DFT results

Task: estimate the vdW-DF result for ordered BaZnSi0.5Sn0.5 (P-6m2).
Answer: min. optical phonon freq. at Γ (imag. as negative) 53.87 cm^-1